First-principles data

When a neutral Ag interstitial in Pd6AgBi [P4/mmm] (32-atom cell, from the pure elements) is calculated with GGA-PBEsol, the defect formation enthalpy ΔH_f is 3.96 eV.
When AgCu3 [R-3m] is calculated with PET-OMat-S (machine-learned potential), the lowest optical-branch frequency at the BZ center (negative for an imaginary mode) is 32.95 1/cm.
When a nanosheet of Sn₃TeSeS₄ is calculated with GGA-PBEsol (remark: doubtful), the EA is 5.06 eV.
When Pt substituting for Au (Pt_Au) (next to 10 Au and 2 Cr) in Au₈Cr [No. 139] (1 out of 24) is calculated with PBEsol+DMFT, the long-time d-shell moment in the paramagnet (maximum over sites) is 4.470 μ_B and the largest instantaneous d-shell magnetic moment is 4.534 μ_B.
When ordered Hf₀.₅Ti₀.₅NbCoSi₂ [No. 8] is calculated with PET-OMat-S (machine-learned potential), the incompressibility is 180 GPa.
When VRbCl₆ [No. 12] is calculated with GGA-PBEsol, the lowest optical-branch frequency at the BZ center (negative for an imaginary mode) is 39.93 1/cm.
When a (110) slab of In₂RhIr [No. 225] (9.1 Å thick film) is calculated with GGA-PBEsol, the surface formation energy is 1.28 J m-2.
We ran r²SCAN on Sr2ScZrO6 [P21/c] and found that its V/N is 13.8 Å³/atom.
We ran PET-OMAD-S (machine-learned potential) on AlKSTe [No. 24] and found that its ΔH_f is -0.96 eV atom⁻¹.
We ran PBEsol+DMFT on TiCo [Pm-3m] and found that its long-time d-shell moment in the paramagnet (maximum over sites) is 0.423 μ_B and its largest instantaneous d-shell magnetic moment is 1.626 μ_B.
When As substituting for N (As_N) in Sc₃GeN₂ [No. 194] (1 out of 12) is calculated with DFT-LDA (remark: doubtful: it includes the strain energy of another functional's geometry), the energy of substitution is 4.07 eV.
We ran HSE on ordered Sr₀.₅Ca₁.₅RhAgN [No. 69] and found that its computed E_gap is 0.00 eV.
We ran r²SCAN on Cs6Tl3Ti3Br16Cl2 [Cm] (close pair) and found that its total spin magnetic moment of the cell is 3 μ_B and its largest atomic spin magnetic moment is 0.919 μ_B.
When a (110) slab of Hf₄CN₃ [No. 123] (6.8 Å thick film) is calculated with r²SCAN (remark: doubtful), the density of states within about 0.2 eV of the Fermi energy is 0.189 states/eV per atom.
When Hg substituting for Ga (next to 2 Ca, 8 Ga and 2 Ir) in CaIrGa4 [Pmma] (1 in 16) is calculated with TM (remark: doubtful: it includes the strain energy of another functional's geometry), the energy of substitution is 0.65 eV.
When CaTlI3 [P21/m] is calculated with HISS+SOC, the computed minimum direct band gap is 3.986 eV.
We ran rigid-ion Morse (force field) on ordered MgZr₀.₂₅Ti₀.₇₅O₃ [No. 2] and found that its V/N is 10.5 Å³/atom.
We ran PBEsol+DMFT on Al substituting for Fe in CoFe [P-6m2] (1 in 18) and found that its long-time d-shell moment in the paramagnet (maximum over sites) is 1.665 μ_B and its largest instantaneous d-shell magnetic moment is 2.335 μ_B.
When a (101̄0) slab of TaTi₅ [No. 189] (17.4 Å thick film) is calculated with GGA-PBEsol, the surface formation energy is 2.01 J m-2.
We ran GGA-PBEsol on the (010) surface of CaCuBi [Pnma] (6.9 Å film) and found that its surface formation energy is 0.79 J m-2.
When a (110) slab of HgSr₂Ge [No. 225] (10.9 Å thick film) is calculated with AM05, the IP is 1.92 eV.
When a (100) slab of Fe₁₀Si [No. 12] (14.9 Å thick film) is calculated with HSE, the computed E_gap is 0.00 eV.
We ran r²SCAN on Cr substituting for Mo (next to 6 Se) in NbMo3Se4Te4 [P3m1] (1 in 9) and found that its largest atomic spin magnetic moment is 2.361 μ_B.
We ran r²SCAN on Ba3SrIn2Ga2O10 [P1] (remark: doubtful) and found that its hole effective mass m_h* harmonically averaged over directions is 0.715 mₑ.